compound	symmetry	system	functional	result
orthorhombic Cd₂BiPO₆	Cmc2₁	-	HSE	computed bandgap energy 3.92 eV
rhombohedral C₃I₃N₃	R-3c	at 3 GPa	rVV10	atomic volume 18.9 A^3/atom
cubic ZrCo₇	Fm-3m	-	PET-OMat-S (machine-learned potential)	lowest zone-center optical phonon frequency (negative if imaginary) 53.26 cm-1
CaBaTi2O6	P4mm	on the lattice of CaPbTi2O6	r²SCAN	mean Ba-site bond distance (CN = 8) 2.746 Å